DFT results

With r²SCAN, we obtain for La6AuSi2 (space group Immm) a normalized volume derivative of the magnetic moment, (V/M)(dM/dV) of 2.60 and a K of 44.3 GPa.
With r²SCAN, we obtain for Sc2ZrCoCu2Al3 (space group Amm2) a normalized volume derivative of the magnetic moment, (V/M)(dM/dV) of 3.48 and a K of 114 GPa.